Calculations on an ordered monolayer of the amine C6H7N (R-NH2 → RNH2*, R = phenyl) on unmodified ZrO2(001) in the monoclinic phase with optB88-vdW on rev-vdW-DF2 geometries (remark: this kind of calculation missed its lab check; at one density or more, includes a rearrangement of the surface) yield a packing density with the lowest energy per molecule (out of 2.48 and 3.73) of 2.48 molecules/nm².